First-principles data

* SnInLaCa (space group F-43m, #216): DFT-HSE06 volume 29.7 Å³ per atom
* ordered In₀.₂Ga₀.₈Sb (space group R3m, #160), +2.4% biaxial strain in the (0001) plane: CHGNet 0.3.0 (machine-learned potential) volume 31.7 Å³ per atom
* CuAg3 (space group P-6m2): DFT (LDA) volume 14.9 Å³ per atom
* Nb5Cr (space group P4/mmm): DFT-HSE06 volume 16.7 Å³ per atom
* In₄BSb₅ (space group Imm2, #44), +0.5% biaxial strain in the (001) plane: DFT-HSE06 volume 31.2 Å³ per atom
* Cd2SSe (space group P-4m2), +1.5% biaxial strain in the (110) plane: Stillinger-Weber (force field) volume 26.7 Å³ per atom
* CaSrLi₂As₂ (space group P-3m1, #164): DFT-HSE06 volume 22.1 Å³ per atom
* Al₄Ni₂TaTi (space group Pmm2, #25), -3% uniaxial strain along [001]: DFT-r2SCAN volume 14.2 Å³ per atom
* SrCu2O3 (space group Cmmm), at 10 GPa: DFT-HSE06 volume 12.1 Å³ per atom
* GaScCO (space group R-3m, #166): MACE-MPA-0 (machine-learned potential) volume 12.0 Å³ per atom
* InGa2BN4 (space group R3m): DFT-HSE06 volume 11.0 Å³ per atom
* Sn₄HfS₆Se₄ (space group P3m1, #156), +1.5% biaxial strain in the (0001) plane: PET-OMat-S+D3(BJ) (machine-learned potential) volume 23.8 Å³ per atom